Simulation summary

LaSiTe<sub>3</sub> (space group P2<sub>1</sub>/c) was studied in r2SCAN+rVV10, where its d<sub>NN</sub>(Si–Si) equals 2.31 Å, its Si–Te nearest-neighbor distance equals 2.49 Å and its La–Te nearest-neighbor distance equals 3.25 Å.
Within DFT (r2SCAN), Ca<sub>2</sub>LaAg<sub>9</sub> (space group R-3m) is found to have a Ca 3d partial density of states at the Fermi level per eV per Ca atom of 0.56, a La 5d partial density of states at the Fermi level per eV per La atom of 1.66, a La 4f partial density of states at the Fermi level per eV per La atom of 0.16 and an Ag 4d partial density of states at the Fermi level per eV per Ag atom of 0.053.
BaPtZn3 (space group Imma) was studied in DFT (r2SCAN), where its bulk modulus equals 63 GPa.
Within DFT (r2SCAN), Ba<sub>4</sub>O<sub>3</sub>F<sub>2</sub> (space group C2/m) is found to have an effective mass of electrons of 0.67 m_0.
ScRhGa<sub>2</sub> (space group Cmcm) was studied in DFT (r2SCAN), where its unscreened Drude plasma energy equals 4.97 eV, its minimum unscreened ħω_p over polarizations equals 4.70 eV, its lowest plasmon energy equals 15.66 eV, its plasmonic quality factor −ε<sub>1</sub>/ε<sub>2</sub> at 633 nm equals 0.26, its absorptance averaged over the solar spectrum in the opaque limit equals 41 % and its daylight transmittance of a 10 nm film equals 33 %.
C<sub>14</sub>H<sub>18</sub>N<sub>2</sub>OS (space group P-1) was studied in r2SCAN+rVV10, where its electron occupation of the 2p subshell per carbon atom equals 2.8, its occupied C 2p band center relative to the valence band maximum equals -5.23 eV, its electron occupation of the 1s subshell per hydrogen atom equals 0.7, its occupied H 1s band center relative to the valence band maximum equals -5.56 eV, its electron occupation of the 2p subshell per oxygen atom equals 4.1 and its occupied O 2p band center relative to the valence band maximum equals -4.85 eV.
Within DFT (r2SCAN), KNa2Tl3F6 (space group C2/m) is found to have a V<sub>zz</sub>(K) of 3.22 ×10²¹ V/m², an EFG asymmetry (K) of 0.64, a magnitude of the K quadrupole coupling constant of 4.70 MHz, a maximum potassium nuclear quadrupole resonance (NQR) frequency of 2.51 MHz, a V<sub>zz</sub>(Na) of -0.86 ×10²¹ V/m² and an EFG asymmetry (Na) of 0.87.
Within DFT (r2SCAN), CaPdPtGa<sub>5</sub> (space group Imm2) is found to have an electron occupation of the 4p subshell per gallium atom of 2.2 and a centre of gravity of the occupied Ga 4p states with respect to the Fermi energy of -3.79 eV.
LiBa<sub>2</sub>Pt (space group R3m) was studied in r2SCAN+rVV10, where its Bader volume averaged over Li sites equals 3.8 Å³, its Bader volume averaged over Ba sites equals 46.7 Å³ and its Bader volume averaged over Pt sites equals 46.5 Å³.
Within DFT (r2SCAN), Rb<sub>4</sub>HgF<sub>6</sub> (space group R-3c) is found to have a Bader volume averaged over Rb sites of 25.7 Å³, a Bader volume averaged over Hg sites of 17.1 Å³ and a Bader volume averaged over F sites of 16.7 Å³.
Within r2SCAN+U, Mg<sub>3</sub>FeAl<sub>8</sub>Si<sub>10</sub>O<sub>36</sub> (space group C2) is found to have an electron occupation of the 2p subshell per oxygen atom of 5.2 and an occupied O 2p band center relative to the valence band maximum of -4.38 eV.
Within r2SCAN+rVV10, PNH<sub>3</sub>F<sub>5</sub> (space group P2<sub>1</sub>/c) is found to have a ΔE<sub>hull</sub> of 0.0 meV per atom, a cohesive energy (E<sub>coh</sub>) of 3.97 eV per atom and a theoretical density of 2.71 g/cm³.
Ta2V3B2 (space group C2/m) was studied in DFT (r2SCAN), where its reflectance (λ = 450 nm) equals 51 %, its reflectance (λ = 550 nm) equals 51 %, its reflectance (λ = 633 nm) equals 53 % and its reflectance (λ = 650 nm) equals 53 %.
ScRh<sub>4</sub> (space group I4/m) was studied in DFT (r2SCAN), where its electron occupation of the 3d subshell per scandium atom equals 1.8, its centre of gravity of the occupied Sc 3d states with respect to the Fermi energy equals -2.53 eV, its electron occupation of the 4d subshell per rhodium atom equals 8.2 and its centre of gravity of the occupied Rh 4d states with respect to the Fermi energy equals -2.69 eV.
The 119Sn Mössbauer effect in Ti<sub>12</sub>TaSn<sub>3</sub> (space group Pmmm) was studied in DFT (r2SCAN), where its mean isomer shift δ with respect to CaSnO<sub>3</sub> or SnO<sub>2</sub> equals 1.52 mm/s.
Within DFT (r2SCAN), Y<sub>2</sub>Ru<sub>3</sub>Si (space group P6<sub>3</sub>/mmc) is found to have a V<sub>zz</sub>(Y) of 0.99 ×10²¹ V/m², an EFG asymmetry (Y) of 0.00, a V<sub>zz</sub>(Ru) of -7.95 ×10²¹ V/m², an EFG asymmetry (Ru) of 0.78, a magnitude of the Ru quadrupole coupling constant of 88.4 MHz and a maximum ruthenium nuclear quadrupole resonance (NQR) frequency of 24.3 MHz.